| Crystal | Space group | System | Method | Average nearest-neighbor distance [Å] | Slab thickness d between the centres of the outermost atoms [Å] | Minimum distance between any two atoms [Å] |
|---|---|---|---|---|---|---|
| Bi2Se3 | R-3c | (0001) surface, 13.0 Å film | HSE06 | 2.800 | 11.41 | 2.680 |